DFT results

| Compound | Space group | Case | Method | Result |
|---|---|---|---|---|
| In6ReO12 | R-3 | - | r²SCAN | calculated density 7.57 g cm⁻³; decomposition energy (negative if stable) 43 meV/atom; crystal binding energy relative to isolated atoms 4.74 eV/atom |
| KPaO3 | Pm-3m | (110) surface | r²SCAN | surface energy per unit area 1.05 J m-2 |